We ran HSE06-D3(BJ)//r²SCAN+rVV10 with a ωB97M-V cluster correction on the reaction Si-H* + Ge2H6 → Si-GeH3* + GeH4 (ligand exchange on a hydrogen-ended surface; GeH3 = germyl) on hydrogen-passivated Si(100)-2×1 surface with one H bonded to each dimer Si atom (1.18 nm² cell) (remark: not checked against measurements) and found that its activation barrier (from the adsorbed state) is 2.76 eV, its transition-state energy (relative to the separated reactants) is 2.25 eV, its reverse barrier (from the adsorbed products) is 1.34 eV and its overall barrier (largest rise from any state to a later one, desorption included) is 2.76 eV.
When an In atom (bonded to 6 O at 2.06 to 2.40 Å) in amorphous oxide of In and Zn in the atomic ratio 1:2 (defect-free, quenched sample 5) is calculated with r²SCAN (remark: such values missed their lab check, which had only other elements; a learned potential made the glass), the quadrupole coupling C_Q of ¹¹⁵In is -95 MHz and the field-gradient asymmetry η is 0.72.
When defect complex of an oxygen vacancy and an added fluorine atom near the a-Al2O3/a-SiO2 heterointerface (2.6 Å into the amorphous Al2O3 from interface 1) is calculated with TASK (remark: one site in one model; a metastable level in HSE06; includes a wider rearrangement of the stack; the same calculation in HSE06 missed its lab check), the transition level above valence band of amorphous Al2O3 (0/-1) is 4.26 eV.
When S on O's site next to Zr on Si's site in alpha-quartz SiO2 (P3221) (charge +1, spin 1/2, about C1 symmetry, nucleus: O with 2 Si at 1.60 to 1.62 Å, 3.05 Å from the atom with the most spin, the higher in isotropic coupling's size of 2 such) is calculated with r²SCAN on HSE06 geometries, the quadrupole coupling eQVzz/h of ¹⁷O is -5.04 MHz and the net spin on the atom (in its Voronoi cell) is 0.028 electrons.
When C diffusion along the coincidence interface of Rh(111) with bcc Ta(110) (matched at 6:5 surface cells, rotated by 19.5°, Ta strained by -0.4% and -2.4%) is calculated with PBEsol (remark: the same calculation in r2SCAN missed its lab check; an idealized interface; metastable, as the host can rebuild around the defect; the defect probably lies lower away from the interface), the activation energy including any defect formation (along [-101]) is 0.77 eV, the activation energy including any defect formation (along [1-21]) is 0.77 eV, the activation energy in the easiest direction minus the bulk's is -1.05 eV and the activation energy in the easiest direction minus the bulk's, plus the segregation energy is -1.89 eV.
When the recoil ejection of Ge from the surface of Cl-passivated 2×1 Ge(100) surface with each dimer atom capped by a single Cl (kick along the outward normal to the Ge atom, which has 4 Ge-Ge bonds to the surface and lies 3.28 Å below the highest atom, 1.28 nm² cell at 0 K, one trajectory after a recoil of 10.42 eV) is calculated with r²SCAN molecular dynamics, the gain in potential energy (at 9.99 fs) is 1.20 eV, the gain in potential energy (at 21.59 fs) is 3.18 eV, the gain in potential energy (at 34.85 fs) is 3.88 eV, the gain in potential energy (at 49.47 fs) is 4.62 eV, the gain in potential energy (at 65.48 fs) is 5.10 eV and the gain in potential energy (at 82.36 fs) is 5.41 eV.
We ran ωB97X-D3(BJ) on the AlHCl2 + H2 → AlH2Cl + HCl protolysis transition state in the gas phase (singlet path) and found that its H-Cl distance (forming bond) is 1.41 Å and its H-Cl Mayer bond order (forming bond) is 0.64.
When gaseous GaH(NMe3) (name: hydrido(trimethylamine)gallium) is calculated with binary-encounter-Bethe (BEB) theory on G0W0 levels//ωB97X-D3(BJ) (remark: not checked against measurements), the total electron-impact ionization cross section at 50 eV is 15.2 Å², the total electron-impact ionization cross section at 70 eV is 15.9 Å², the total electron-impact ionization cross section at 100 eV is 15.3 Å², the total electron-impact ionization cross section at 200 eV is 12.1 Å², the total electron-impact ionization cross section at 500 eV is 7.29 Å² and the total electron-impact ionization cross section at 1000 eV is 4.51 Å².
We ran r²SCAN-D4/SMD//B3LYP-D4 on the aqueous reaction CH3C(O)OOH + Si(OH)3(SiF3) → CH3COOH + Si(OH)3(OSiF3) (undissociated molecules at 1 mol/L in pure water, no explicit solvent) (remark: checked against only a few measurements) and found that its Gibbs energy of reaction at 25 °C is -569.5 kJ/mol.
When H_Si in tetragonal MoSi2(110) (Mo/Si termination, site depth 2.3 Å) (H sits at the side of the vacancy, whose formation is included) is calculated with rev-vdW-DF2, the height of H above the clean surface's top atoms is -1.43 Å, the displacement of H from the lattice site is 0.85 Å, the distance from H to the nearest Mo is 1.72 Å, the distance from H to the nearest Si is 1.88 Å, the Bader charge of H is -0.28 e and the largest displacement of a host atom is 0.27 Å.
We ran HISS on a silicon dangling bond with three silicon neighbors after oxygen addition, close to the interface of HfSiO4 with Si(001) (0.6 Å into the Si from interface 2, the lower (001) face of Si against HfSiO4) (remark: one site in one model; the site was built around H, so may be tight; a lower structure may be missing; the defect moves or rebonds away from this site; not checked against measurements) and found that its binding energy (positive if bound) relative to a free O atom (charge 0 before and after) is 4.38 eV.
When N2H4* → 2 NH2* on N(CH3)2-precovered Mo(110) (2.7 N(CH3)2/nm²) (1.12 nm² cell) is calculated with harmonic transition-state theory on r²SCAN+rVV10//rev-vdW-DF2 (remark: the same calculation in rev-vdW-DF2 missed its lab check on clean surfaces' barriers), the log10 of the forward rate constant in s⁻¹ (200 °C) is 11.2, the log10 of the forward rate constant in s⁻¹ (300 °C) is 11.6, the log10 of the forward rate constant in s⁻¹ (400 °C) is 11.8 and the log10 of the backward rate constant in s⁻¹ (300 °C, per site at unit coverages) is -16.7.
When a bilayer of α-In2Se3-type In2S3 (fourfold side down) on α-In2Se3-type In2S3 (fourfold side up) in AcBbA BcCaB stacking (under a vertical pressure of 2 GPa, sites lettered from the bottom, anions in capitals) is calculated with optB86b-vdW (remark: not checked against measurements; a layer's own planes slip at some shifts, so it may keep its form only by symmetry), the valence band maximum relative to the vacuum above is -7.171 eV and the conduction band minimum relative to the vacuum above is -6.227 eV.
When an H atom (of a hydroxyl; nearest O at 1.002 and 1.67 Å; its O has Zn at 2.09 Å (which has 5 O), In at 2.13 Å (5 O), In at 2.49 Å (5 O)) at interstitial H (charge -1; as a hydroxyl; nearest metals Zn at 2.3 Å, Zn at 2.4 Å, In at 2.5 Å, Zn at 2.7 Å and Ga at 2.8 Å) in amorphous In-Ga-Zn oxide (In:Ga:Zn = 5:1:3) is calculated with HSE06 on r²SCAN geometries (remark: such values missed their lab check, which had only other elements; a learned potential made the glass; the structure isn't a minimum in HSE06; it may ionize in a larger cell; metals trap two of the electrons, and in HSE06 such forms are almost never as stable as charge +1; includes a lasting rearrangement of the glass), the quadrupole coupling C_Q of ²H is 0.187 MHz and the field-gradient asymmetry η is 0.10.
When an adsorbed 5-atom Co cluster on hydroxylated monoclinic-phase HfO2(-111) carrying 2.3 terminal and 2.3 bridging OH per nm² (unreacted with the surface) is calculated with r²SCAN+rVV10 (remark: this method missed its lab check), the energy of the heaped or upright form less the flat-lying form is 0.28 eV.
When the reaction Al(CH3CH(CH2)CH3)2(MeCp)* → Al(CH3CH(CH2)CH3)(MeCp)* + CH3CH(CH2)CH3* on Al-terminated D023-ZrAl3(110) is calculated with RPBE//rev-vdW-DF2 (remark: this method puts whole depositions too far uphill), the reaction energy (each species adsorbed separately) is -0.86 eV.
We ran TASK on a missing oxygen atom with 2 added fluorine atoms near the interface of SiO2 with the polar faces of Al0.25Ga0.75N (1.0 Å into the amorphous SiO2 from interface 1, the metal face, (0001), of Al0.25Ga0.75N against SiO2) (remark: one site in one model; one charge is only metastable; the same calculation in HSE06 missed its lab check) and found that its transition level above valence band of Al0.25Ga0.75N (+1/0) is -1.28 eV.
We ran r²SCAN with HSE06 band edges on Mo on Sr's site in cubic SrTiO3 (Pm-3m) (in the growth that favours it most, with chemical potentials relative to the elements of 0 eV for Mo and -3.96 eV for Sr) (remark: not checked against measurements) and found that its formation energy with Fermi level at valence band top (charge +1) is -0.79 eV.
When Au substituting for Os in AlOs (Pm-3m) (rich limits set by the pure elements or spontaneous vacancies, ignoring other compounds) is calculated with optB86b-vdW on r²SCAN geometries (remark: not checked against measurements), the solution energy (Os-rich, Au from bulk Au) is -0.26 eV and the solution energy (Al-rich, Au from bulk Au) is -1.00 eV.
We ran r²SCAN+rVV10 on the etch step (*N)(*O)2Si(NH2) + HF(g) + NH3(g) → (*N)(*O)SiF(NH2) + *OH + NH3(g) (HF breaking the Si-O back bond, with NH3 as the proton's relay) on amorphous Si2N2O with 1.7 NH2, 3.4 OH and 3.4 NH per nm² (at the Si that starts bonded to O at 1.63, O at 1.64, N at 1.71 and N at 1.72 Å, whose 1.63 Å bond breaks, 1.18 nm² cell) (remark: one patch of a glass that a learned potential made; one site of one small amorphous model; the surface is metastable, as it has a lower form) and found that its highest occupied level of the slab (before the step, relative to vacuum) is -5.58 eV and its lowest unoccupied level of the slab (before the step, relative to vacuum) is -1.15 eV.
We ran rev-vdW-DF2//r²SCAN+rVV10 on the etch step (*N)2(*NH)Si(OH) + HF(g) + NH3(g) → (*N)2SiF(OH)···*NH2 + NH3(g) (HF adding across the Si-N back bond (to *NH), with NH3 as the proton's relay) on (0001) face of beta-Si3N4 carrying 6.0 OH and 6.0 NH groups per square nanometer (1.50 nm² cell) (remark: r2SCAN+rVV10 missed its lab check on barriers; a higher saddle may lie on the way; a lower path may exist; a proton is already shared or passed in the adsorbed state; the saddle covers only a later part of the step; the surface is metastable, as it has a lower form) and found that its activation barrier (from the adsorbed state) is 1.53 eV and its overall barrier (largest rise from any state to a later one, desorption included) is 1.90 eV.
When an O atom (bonded to 1 In and 2 Ga; 3.77 Å from the defect) at interstitial H (charge -1; as a hydroxyl; nearest metals Ga at 2.3 Å, Ga at 2.4 Å, In at 2.7 Å, In at 2.8 Å and In at 3.0 Å) in amorphous In-Ga-Zn oxide (In:Ga:Zn = 2:3:1) is calculated with r²SCAN (remark: such values missed their lab check; a learned potential made the glass; metals trap two of the electrons, and in HSE06 such forms are almost never as stable as charge +1; includes a lasting rearrangement of the glass), the quadrupole coupling C_Q of ¹⁷O is 4.21 MHz and the field-gradient asymmetry η is 0.86.
When the reaction Ru(acac)2(CO)2* → Ru(CH3C(O)CC(CH3)O)(acac)(CO)2* + H* on Al-terminated RuAl(100) precovered with 4.3 C2H5 per nm² (1.61 nm² cell, acac: acetylacetonate) is calculated with harmonic transition-state theory on r²SCAN+rVV10//rev-vdW-DF2 (remark: the same calculation in rev-vdW-DF2 missed its lab check on clean surfaces' barriers; may be too fast, as any rise to the separated fragments isn't counted), the log10 of the forward rate constant in s⁻¹ (200 °C) is 10.0, the log10 of the forward rate constant in s⁻¹ (300 °C) is 10.6 and the log10 of the forward rate constant in s⁻¹ (400 °C) is 11.0.
When perovskite-structured KNbO3 ((110) film at +2% biaxial strain, space group Cm) is calculated with r²SCAN+rVV10 (remark: not checked against measurements; functionals give different space groups; one mode may be slightly unstable), the share of O in the valence band edge is 1, the share of Nb in the conduction band edge is 0.84 and the share of O in the conduction band edge is 0.15.